Relaxed structures from a DFT study of cleavage through a sheet of interstitial H in the (100) plane of Fe (Im-3m); 3.22 H per nm² or 1 per 4 primitive cells of the plane, neutral cell, cut between atomic planes 1.39 Å apart

They can include metastable forms, forms that only their symmetry keeps from distorting, and reference structures, such as a clean host or a free molecule. Many lattices were held, and may come from another functional. Learned potentials proposed many of the starting structures, and made any amorphous part.

A slab (40 Fe and 1 H atoms, net moment 91 μB), relaxed in PBEsol with the first 8 atoms held:
41
Lattice="5.5761 0 0 0 5.5761 0 0 0 25" pbc="T T F"
Fe 1.393 1.395 11.826
Fe 4.181 1.395 11.826
Fe 1.393 4.183 11.826
Fe 4.181 4.183 11.826
Fe 2.787 0 13.22
Fe 5.575 0 13.22
Fe 2.787 2.789 13.22
Fe 5.575 2.789 13.22
Fe 1.389 1.395 6.255
Fe 4.184 1.395 6.255
Fe 1.394 4.183 6.255
Fe 4.179 4.183 6.255
Fe 2.787 0.001 7.627
Fe 5.575 0.001 7.627
Fe 2.787 2.788 7.627
Fe 5.575 2.788 7.627
Fe 1.391 1.395 9.047
Fe 4.182 1.395 9.047
Fe 1.393 4.183 9.047
Fe 4.18 4.183 9.047
Fe 2.787 0.001 10.441
Fe 5.575 0 10.441
Fe 2.787 2.788 10.441
Fe 5.575 2.789 10.441
Fe 1.39 1.395 14.605
Fe 4.183 1.395 14.605
Fe 1.391 4.183 14.605
Fe 4.182 4.183 14.605
Fe 5.575 0.006 16
Fe 2.787 2.797 15.99
Fe 5.575 2.783 16
Fe 2.787 5.568 15.99
Fe 1.413 1.395 17.4
Fe 4.16 1.395 17.4
Fe 1.367 4.183 17.399
Fe 4.206 4.183 17.399
Fe 5.575 0.095 18.805
Fe 5.575 2.694 18.805
Fe 2.787 2.899 18.764
Fe 2.787 5.466 18.764
H 5.575 1.395 19.88

A slab (40 Fe and 1 H atoms, net moment 91.1 μB), relaxed in PBEsol with the first 8 atoms held:
41
Lattice="5.5761 0 0 0 5.5761 0 0 0 25" pbc="T T F"
Fe 1.394 1.394 11.826
Fe 4.182 1.394 11.826
Fe 1.394 4.182 11.826
Fe 4.182 4.182 11.826
Fe 0 0 13.22
Fe 2.788 0 13.22
Fe 0 2.788 13.22
Fe 2.788 2.788 13.22
Fe 1.391 1.392 6.25
Fe 4.18 4.18 6.25
Fe 4.173 1.385 6.251
Fe 1.385 4.174 6.252
Fe 2.784 2.785 7.623
Fe 5.571 2.783 7.623
Fe 2.783 5.571 7.624
Fe 5.572 5.572 7.623
Fe 1.391 1.391 9.045
Fe 4.178 1.391 9.045
Fe 1.39 4.178 9.045
Fe 4.179 4.179 9.045
Fe 2.786 2.787 10.44
Fe 5.575 2.787 10.44
Fe 2.786 5.575 10.44
Fe 5.574 5.575 10.44
Fe 1.394 1.395 14.605
Fe 4.184 1.396 14.607
Fe 1.396 4.184 14.611
Fe 4.183 4.183 14.605
Fe 2.798 0.01 15.997
Fe 0.012 2.801 15.996
Fe 2.782 2.786 15.998
Fe 5.573 5.571 15.998
Fe 1.38 1.383 17.396
Fe 4.203 1.416 17.407
Fe 1.415 4.203 17.431
Fe 4.17 4.168 17.396
Fe 2.887 0.099 18.783
Fe 2.733 2.686 18.791
Fe 0.054 2.843 18.794
Fe 5.473 5.522 18.791
H 1.364 4.153 19.162

A slab (40 Fe and 1 H atoms, net moment 91 μB), relaxed in PBEsol with the first 8 atoms held:
41
Lattice="5.5761 0 0 0 5.5761 0 0 0 25" pbc="T T F"
Fe 1.393 1.393 11.826
Fe 4.182 1.393 11.826
Fe 1.393 4.182 11.826
Fe 4.182 4.182 11.826
Fe -0.001 -0.001 13.22
Fe 2.788 -0.001 13.22
Fe -0.001 2.788 13.22
Fe 2.788 2.788 13.22
Fe 1.392 1.395 6.257
Fe 4.183 1.393 6.256
Fe 1.394 4.18 6.256
Fe 4.18 4.183 6.258
Fe 0 0 7.629
Fe 2.787 0 7.629
Fe 2.787 2.787 7.629
Fe 5.575 2.788 7.629
Fe 1.393 1.394 9.049
Fe 4.181 1.394 9.048
Fe 1.393 4.182 9.048
Fe 4.181 4.182 9.049
Fe -0.001 0 10.442
Fe 2.788 -0.001 10.442
Fe 0 2.787 10.442
Fe 2.787 2.788 10.442
Fe 1.394 1.393 14.609
Fe 4.181 1.394 14.604
Fe 1.393 4.182 14.604
Fe 4.182 4.181 14.605
Fe 5.57 0.008 15.995
Fe 0.009 2.778 15.994
Fe 2.779 2.793 15.995
Fe 2.795 5.568 15.994
Fe 1.411 1.376 17.427
Fe 4.166 1.411 17.392
Fe 1.376 4.197 17.392
Fe 4.2 4.163 17.402
Fe 5.472 0.062 18.786
Fe 0.047 2.74 18.789
Fe 2.725 2.891 18.786
Fe 2.885 5.478 18.777
H 1.347 1.44 19.156

A slab (40 Fe and 1 H atoms, net moment 91.2 μB), relaxed in PBEsol with the first 8 atoms held:
41
Lattice="5.5761 0 0 0 5.5761 0 0 0 25" pbc="T T F"
Fe 1.393 1.395 11.826
Fe 4.181 1.395 11.826
Fe 1.393 4.183 11.826
Fe 4.181 4.183 11.826
Fe 2.787 0.001 13.22
Fe 5.575 0.001 13.22
Fe 2.787 2.789 13.22
Fe 5.575 2.789 13.22
Fe 1.393 1.393 6.257
Fe 4.181 1.397 6.258
Fe 1.393 4.185 6.257
Fe 4.181 4.181 6.258
Fe 2.787 0.001 7.629
Fe 5.574 0.001 7.629
Fe 2.786 2.789 7.629
Fe 5.575 2.789 7.629
Fe 1.393 1.395 9.049
Fe 4.181 1.395 9.049
Fe 1.393 4.182 9.049
Fe 4.181 4.182 9.049
Fe 2.787 0.001 10.442
Fe 5.575 0.001 10.442
Fe 2.787 2.789 10.442
Fe 5.574 2.789 10.442
Fe 1.393 1.397 14.603
Fe 4.181 1.392 14.607
Fe 1.393 4.181 14.603
Fe 4.181 4.185 14.607
Fe 2.784 0.002 15.997
Fe 2.808 2.788 15.995
Fe 5.554 2.789 15.995
Fe 0.002 5.575 15.997
Fe 1.39 1.428 17.376
Fe 4.182 1.395 17.446
Fe 1.396 4.149 17.376
Fe 4.179 4.182 17.446
H 4.181 0.001 18.513
Fe 2.554 0.015 18.826
Fe 2.804 2.783 18.8
Fe 5.557 2.794 18.8
Fe 0.231 5.563 18.826

A periodic cell of the crystal with a sheet of the guest (Fe40H, net moment 83.7 μB), relaxed in PBEsol with its height free:
{"group": "P-4m2", "cell": {"a": 5.576, "c": 14.01}, "sites": [["Fe", "4j", 0, 0.2498, 0.8509], ["Fe", "4j", 0, 0.2498, 0.2486], ["Fe", "4j", 0, 0.2501, 0.0497], ["Fe", "4j", 0, 0.2514, 0.6515], ["Fe", "4j", 0, 0.261, 0.4471], ["Fe", "4k", 0.2496, 0.5, 0.7516], ["Fe", "4k", 0.2501, 0.5, 0.1491], ["Fe", "4k", 0.2502, 0.5, 0.9503], ["Fe", "4k", 0.2512, 0.5, 0.5507], ["Fe", "4k", 0.2521, 0.5, 0.3477], ["H", "1d", 0, 0, 0.5]]}

A periodic cell of the crystal with a sheet of the guest (Fe40H, net moment 83.8 μB), relaxed in PBEsol with its height free:
{"group": "Pmm2", "cell": {"a": 5.576, "b": 14.032, "c": 5.576}, "sites": [["Fe", "1a", 0, 0, 0.2512], ["Fe", "1a", 0, 0, 0.7514], ["Fe", "1c", 0.5, 0, 0.2511], ["Fe", "1c", 0.5, 0, 0.7513], ["Fe", "2f", 0.2407, 0.5, 0.5081], ["Fe", "2f", 0.2492, 0.5, 0.0023], ["Fe", "2g", 0, 0.1986, 0.751], ["Fe", "2g", 0, 0.1987, 0.2515], ["Fe", "2g", 0, 0.3985, 0.7543], ["Fe", "2g", 0, 0.3986, 0.2517], ["Fe", "2h", 0.5, 0.1986, 0.2514], ["Fe", "2h", 0.5, 0.1988, 0.7508], ["Fe", "2h", 0.5, 0.394, 0.2462], ["Fe", "2h", 0.5, 0.3987, 0.7529], ["Fe", "4i", 0.2489, 0.2979, 0.0004], ["Fe", "4i", 0.2492, 0.2985, 0.5021], ["Fe", "4i", 0.2499, 0.0994, 0.0011], ["Fe", "4i", 0.25, 0.0994, 0.5012], ["H", "1d", 0.5, 0.5, 0.3665]]}
